First-principles data

(130)-oriented orthorhombic AlNTi3 surface in Cmcm, orthorhombic, Al-terminated, with 3 Ti beneath
functional: r2SCAN
specific surface energy: 2.08 J m-2

(011)-oriented alpha-calcium borohydride surface in Fddd, orthorhombic, B-terminated, with 3 H beneath
functional: r2SCAN
specific surface energy: 0.20 J m-2

Ca2Ge in Pnma, (001) surface, ending in Ca over Ge
functional: r2SCAN
specific surface energy: 0.72 J m-2

(001)-oriented triclinic O10SrV4 surface in P-1, triclinic, O-terminated, with 2 O, 2 O, O and 4 V beneath
functional: r²SCAN+U
specific surface energy: 0.34 J m-2

rhombohedral Ce(HCO2)3 (cerium formate) in R3m, rhombohedral, (11-20)-oriented surface, O-terminated, with H, C and O beneath
functional: r²SCAN+U
specific surface energy: 0.26 J m-2

monoclinic BiS2 (bismuth disulfide) in C2/m, monoclinic, (110)-oriented surface, Bi-terminated, with S beneath
functional: r²SCAN+rVV10
specific surface energy: 0.46 J m-2

(010)-oriented monoclinic Ca3La2Si4 surface in P2_1/c, monoclinic, CaLa-terminated, with Si beneath
functional: r2SCAN
specific surface energy: 1.11 J m-2

TmRuB2 in Pnma, (001) surface, ending in Ru over Tm
functional: r2SCAN
specific surface energy: 2.69 J m-2

Ta5Mn in P4/mmm, (100) surface, ending in half a plane of Ta over Ta2Mn
functional: r2SCAN
specific surface energy: 3.01 J m-2

L12 ScAl3 in Pm-3m, (111) surface, ending in ScAl3 over ScAl3
functional: r2SCAN
specific surface energy: 1.35 J m-2

MgCd in Pmma, (100) surface, ending in MgCd over MgCd
functional: r2SCAN
specific surface energy: 0.58 J m-2

(10-14)-oriented NASICON-type AgO12P3Sn2 surface, O-terminated, with O and Sn beneath
functional: r2SCAN
specific surface energy: 0.98 J m-2

(10-1)-oriented monoclinic Se6Sr5Y surface in C2/m, monoclinic, Se-terminated, with Sr5YSe4 beneath
functional: r²SCAN+rVV10
specific surface energy: 0.56 J m-2

(001)-oriented orthorhombic EuSn surface in Cmcm, orthorhombic, terminated by half a plane of EuSn, with EuSn beneath
functional: r2SCAN
specific surface energy: 0.82 J m-2

Ba3N in P63/mcm, (11-20) surface, ending in Ba over 2 Ba
functional: r²SCAN+rVV10
specific surface energy: 0.32 J m-2

TiCuSi in Pnma, (001) surface, ending in Cu over Si
functional: r2SCAN
specific surface energy: 2.19 J m-2

(101)-oriented tetragonal CuGaHg2Se4 surface in I-42m, tetragonal, terminated by half a plane of Cu, with Se beneath
functional: r²SCAN+rVV10
specific surface energy: 0.41 J m-2

(001)-oriented orthorhombic CrF6Na surface in Pnma, orthorhombic, F-terminated, with 2 F and Cr beneath
functional: r²SCAN+U
specific surface energy: 0.16 J m-2

(211)-oriented body-centered cubic gold surface, terminated by half a plane of Au, with Au beneath
functional: r2SCAN
specific surface energy: 0.93 J m-2
experiment: Au (Fm-3m): mean surface energy = 1.39 J/m² (at the melting point)

(001)-oriented orthorhombic Al2Ba3P4 surface in Pnma, orthorhombic, P-terminated, with 2 Al beneath
functional: r²SCAN+rVV10
specific surface energy: 0.91 J m-2

(001)-oriented tetragonal AlCu3Se4 surface in I-42m, tetragonal, terminated by half a plane of Cu, with 2 Se beneath
functional: r2SCAN
specific surface energy: 0.53 J m-2

(110)-oriented orthorhombic Mn3Pd5 surface in Cmmm, orthorhombic, terminated by half a plane of MnPd, with Pd beneath
functional: r2SCAN
specific surface energy: 1.81 J m-2

YCI in C2/m, (001) surface, ending in I over Y
functional: r²SCAN+rVV10
specific surface energy: 0.12 J m-2

(001)-oriented monoclinic RhSbSr surface in P2_1/c, monoclinic, Rh-terminated, with Sr beneath
functional: r²SCAN+rVV10
specific surface energy: 1.21 J m-2

Mg3ZnO4 in Pmmm, (102) surface, ending in Mg3ZnO4 over Mg3ZnO4
functional: r2SCAN
specific surface energy: 1.02 J m-2

(130)-oriented orthorhombic BO2SeY surface in Cmc2_1, orthorhombic, Se-terminated, with O beneath
functional: r2SCAN
specific surface energy: 0.87 J m-2

(100)-oriented cubic Ir6O19Sr4 surface in I23, cubic, terminated by 2 O, with IrO2 beneath
functional: r2SCAN
specific surface energy: 1.03 J m-2

cubic Cs2IrCl6 (cesium hexachloroiridate(IV)) in Fm-3m, cubic, (331)-oriented surface, terminated by 2 Cl, with CsCl beneath
functional: r²SCAN+rVV10
specific surface energy: 0.22 J m-2

Ni3B in Pnma, (100) surface, ending in Ni over B
functional: r2SCAN
specific surface energy: 2.82 J m-2

Ca3CrN3 in Cmcm, (110) surface, ending in Ca over N and Ca
functional: r2SCAN
specific surface energy: 1.40 J m-2

(121)-oriented orthorhombic B6Cr2Th surface in Immm, orthorhombic, terminated by 2 B, with CrB beneath
functional: r2SCAN
specific surface energy: 2.29 J m-2

(103)-oriented tetragonal AuIn2Zr3 surface in P4/mmm, tetragonal, AuIn2Zr3-terminated, with AuIn2Zr3 beneath
functional: r2SCAN
specific surface energy: 1.42 J m-2